compound, space group, case, method, result, measured
SiSn, Pmm2, -, HSE06, theoretical band gap 0.36 eV, -
rhombohedral Bi2Te2Se, R-3m, "2D slab, 2-layer stack", r2SCAN+D3(BJ), theoretical minimum direct band gap 0.722 eV, Bi2Te2Se (R-3m): band gap = 0.3 eV (n-type)